{"formula": "Zr₂Sn", "sg": "P4/nmm, no. 129", "xc": "r2SCAN+D3(BJ)-ATM+SOC", "density of states within about 0.4 eV of the Fermi level [states/eV per atom]": 0.771}
{"formula": "Nb₂Fe₃Co", "sg": "R3̄m, no. 166", "case": "substitutional Pd impurity at the Co site, 1/4 substitution", "xc": "DFT-PBEsol", "substitution energy [eV]": 0.49}
{"formula": "Nb₄Cr₄Sn", "sg": "Imm2, no. 44", "xc": "DFT-r2SCAN", "volume [Å³/atom]": 15.4}
{"formula": "Hf₂ZrS₄Te₂", "sg": "P3m1, no. 156", "case": "neutral Hf on the Zr site, 36-site supercell", "xc": "SOGGA", "density of states within about 0.4 eV of the Fermi level [states/eV per atom]": 0.239}
{"formula": "titanite-type CaGe₂O₅", "sg": "C2/c, no. 15", "case": "substitutional Te impurity at the Ge site (4-fold site), 1/8 substitution", "xc": "DFT-HSE06", "calculated widest gap near the Fermi level [eV]": 3.592, "calculated gap between filled and empty levels [eV]": 3.592}
{"formula": "PtSbAs(001) slab", "sg": "P2₁3, no. 198", "case": "slab thickness = 12.4 Å", "xc": "DFT-HSE06", "calculated smallest direct gap [eV]": 0.311}
{"formula": "La₄GaSb(100) slab", "sg": "C2/c, no. 15", "case": "slab thickness = 4.1 Å", "xc": "DFT-HSE06", "remark": "doubtful: it includes the strain energy of another functional's geometry", "surface energy [J/m2]": 1.00}
{"formula": "BaSrCrO₄(010) slab", "sg": "P2₁/m, no. 11", "case": "slab thickness = 5.8 Å", "xc": "DFT-r2SCAN", "ionization energy [eV]": 3.34}
{"formula": "ZrVSe₄", "sg": "P2/m, no. 10", "case": "isolated sheet, 1 monolayer", "xc": "HISS", "work function [eV]": 6.69}
{"formula": "Zr₃GaN", "sg": "Cmcm, no. 63", "xc": "DFT-HSE06", "calculated band gap [eV]": 0.00}
{"formula": "MnBiS₂Br(100) slab", "sg": "C2/m, no. 12", "case": "slab thickness = 12.5 Å", "xc": "HISS", "remark": "not the ground state", "net moment [μB/atom]": 1.00}
{"formula": "Ti₂Ni₃Si₄", "sg": "P3̄m1, no. 164", "case": "substitutional Hf impurity at the Ti site, 1/8 substitution", "xc": "DFT-PBEsol", "density of states within about 0.4 eV of the Fermi level [states/eV per atom]": 0.431}
{"formula": "Sr₃ScRhO₆", "sg": "R3̄c, no. 167", "xc": "DFT-HSE06", "calculated widest gap near the Fermi level [eV]": 4.251, "calculated gap between filled and empty levels [eV]": 4.251}
{"formula": "MgCrO4", "sg": "C2/m", "case": "neutral O interstitial, 24-atom cell, from the pure elements", "xc": "DFT-r2SCAN", "defect formation energy [eV]": 1.63}
{"formula": "AgBi3O4Br2", "sg": "Amm2", "case": "(110) surface, 5.9 Å film", "xc": "vdW-DF2", "ionization energy [eV]": 5.33}
{"formula": "La2CuIn7", "sg": "P4mm", "case": "neutral In vacancy (site 3 of 5), 30-atom cell", "xc": "optB88-vdW", "density of states within about 0.4 eV of the Fermi level [states/eV per atom]": 0.433}